Computed values

With rev-vdW-DF2, we obtain for PH₃ on an otherwise clean Cu(110) surface (0.93 intact molecules per nm²) a shortest P-Cu bond length between adsorbate and surface of 2.23 Å.